Crystal & Symmetry & Case & Theory & Result \\
\hline
ZnAl & Cm & - & DFT-PBE & lattice parameter a 9.375 Å; cell parameter along the b axis 2.833 Å; c 7.941 Å; mass density 4.816 g cm⁻³; ⟨d_NN⟩ 2.805 Å; β (conventional cell) 115.0 degrees \\
Na₂HCl & R-3m, rhombohedral & -1.6% biaxial strain in the (0001) plane & DFT-PBEsol & elastic strain energy 1.601 meV atom⁻¹; mean in-plane stress (negative in compression) -0.840 GPa \\